Calculated properties

DFT (PBEsol) gives the band of the O-H stretch of weakly hydrogen-bonded OH bonded to Si (one mode per cell) at the reacting site after the step O-MoCl4* + H2S → O-MoCl3(SH)* + HCl (earlier: MoCl5 binds at O-H and loses Cl as HCl) on α-cristobalite SiO2(101) with 4.9 single silanols per nm² (1.6 nm² cell) (remark: such values missed their lab check in r2SCAN+rVV10; the product may have lower forms) a harmonic wavenumber of 3480 cm-1.
r2SCAN+rVV10 gives the band of the scissor of BH2 bonded to two Si (one mode per cell) at the reacting site after the step BH3(g) → BH2* + H* (at neighbouring atoms of two dimers in one row (bare Si and bare Si)) on otherwise hydrogen-saturated 2×1 silicon (001) surface (cell area 2.4 nm²) (remark: the product may have lower forms) a harmonic wavenumber of 1095 cm-1 and a harmonic wavenumber with D in place of H of 853 cm-1.
DFT (PBEsol) predicts that the band of the bend of OH bonded to two Hf (the 4th highest in wavenumber of 4 such; one mode per cell) at the reacting site before the step O-H* + HfCl4 → O-HfCl3* + HCl on amorphous HfO2 slab bearing 6.7 OH per square nanometer of surface (cell area 1.2 nm²) (remark: such values missed their lab check in r2SCAN+rVV10; one small patch, and a learned potential made the glass; less sure, as it couples to atoms that were held) has a harmonic wavenumber of 450 cm-1.
rev-vdW-DF2 predicts that the band of the bend of NH bonded to Ru and Si (mixed with the bend of NH bonded to two Si; rock of CH2 bonded to two C; the lower in wavenumber of 2 such; one mode per cell) at the reacting site after the step N-H* + Ru(EtCp)(dmpd) → N-Ru(EtCp)* + Hdmpd (dmpd = 2,4-dimethylpentadienyl) on NH2/NH-terminated β-Si3N4(0001) (6.0 NH2 nm⁻², 6.0 NH nm⁻²) (cell area 1.5 nm²) (remark: such values missed their lab check in r2SCAN+rVV10; the product may have lower forms) has a harmonic wavenumber of 761 cm-1.
DFT (PBEsol) gives the band of the rock of CH3 bonded to three Mo (the lower in wavenumber of 2 such; one mode per cell) at the reacting site after the step Pt(MeCp)Me3 → Pt(MeCp)Me2* + Me* on pristine Mo(110) (cell area 1.1 nm²) (remark: such values missed their lab check in r2SCAN+rVV10; other bonds also changed, which the equation doesn't show; the product may have lower forms) a harmonic wavenumber of 447 cm-1.
RPBE at r2SCAN's lattice gives a defect pair of B incorporated on the Al sublattice and Mg incorporated on the Al sublattice in wurtzite AlN (charge +1, Cs symmetry, local vibrational mode: the 2nd highest of 2) (remark: may lie within the host's longitudinal optical band) a harmonic wavenumber of 943 cm-1.
DFT (PBEsol) gives the band of the symmetric Ru-Ti stretch of Ti bonded to two Cl and four Ru (mixed with the symmetric Ti-Cl stretch of Cl bonded to Ru and Ti; one mode per cell) at the reacting site after the step TiCl3* → TiCl2* + Cl* (earlier: TiCl4 dissociates at its bond to Cl) on pristine Ru(0001) (cell area 1.0 nm²) (remark: such values missed their lab check in r2SCAN+rVV10; the product may have lower forms) a harmonic wavenumber of 314 cm-1.
RPBE at r2SCAN's lattice gives C on Al's site next to La on Al's site in α-Al2O3 (space group R-3c) (charge -2, C1 symmetry, local vibrational mode: the highest of 2) (remark: its lab check passed, but had no case like this) a harmonic wavenumber of 1035 cm-1.
DFT (PBEsol) predicts that the band of the symmetric stretch of H bonded to B and Ge (mixed with the antisymmetric stretch of H bonded to B and Ge; one mode per cell) at the reacting site after the step B2H6(g) → BH3* + BH3(g) (at the two atoms of one dimer (bare Ge and bare Ge)) on otherwise hydrogen-saturated 2×1 germanium (001) surface (cell area 2.6 nm²) (remark: the product may have lower forms) has a harmonic wavenumber of 1389 cm-1.
DFT (PBEsol) gives O on Se's site next to a vacancy of W in 2H-WSe2 (space group P63/mmc) (2H polytype, at the measured lattice, charge -3, Cs symmetry, local vibrational mode: the 2nd highest of 4, an asymmetric W-O-W stretch) a harmonic wavenumber of 478 cm-1.
r2SCAN meta-GGA predicts that a defect pair of Be incorporated on the Ga sublattice and F incorporated on the O sublattice in monoclinic Ga2O3 (charge 0, at a 4-fold site of Ga and a 3-fold site of O, Cs symmetry, local vibrational mode: the highest of 2) (remark: its lab check passed, but had no case like this) has a harmonic wavenumber of 907 cm-1.
PBEsol at r2SCAN's lattice gives Na incorporated on the Ga sublattice in alpha-GaN (charge +1, C3v symmetry, local vibrational mode: the highest of 3, 2-fold degenerate, in a phonon gap) (remark: its lab check passed, but had no case like this; the ground state's spin is unsure) a harmonic wavenumber of 464 cm-1.
rev-vdW-DF2 predicts that the band of the symmetric C-H stretch of CH3 bonded to C (the lower in wavenumber of 2 such; one mode per cell) at the reacting site after the step ZnEt2 → ZnEt* + Et* on pristine Rh(111) (cell area 1.0 nm²) (remark: such values missed their lab check in r2SCAN+rVV10; the product may have lower forms) has a harmonic wavenumber of 2853 cm-1.